Computed values

Formula	Case	Functional	Remark	Thermodynamically stable charge state for EF at the Al0.25Ga0.75N valence band maximum [e]	Stable charge state for the Fermi level at the Al0.25Ga0.75N conduction band minimum [e]
N vacancy near the interface of a Si3N4 layer on the polar faces of Al0.25Ga0.75N	3.3 Å inside Al0.25Ga0.75N from its N-polar (000-1) interface with Si3N4 (interface 2), bonded to 1 Al and 3 Ga	HISS	one site in one model; shallow levels aren't counted	3	-1
Ga dangling bond (backed by three N) with Si in place of the Ga near the interface of Al2O3 on Al0.25Ga0.75N(0001)	depth 0.8 Å in the Al0.25Ga0.75N, Ga-polar (0001) face against Al2O3, interface 1	TASK	one site in one model; shallow levels aren't counted; the defect moves or rebonds away from this site; its depth differs with its charge	2	0.00
Ga dangling bond (backed by three N) with Si in place of the Ga near the interface of SiO2 on the polar faces of Al0.25Ga0.75N	cation-polar (0001) Al0.25Ga0.75N/SiO2 interface #1, site 0.6 Å into Al0.25Ga0.75N	HSE	one site in one model; shallow levels aren't counted; its depth differs with its charge	2	0.00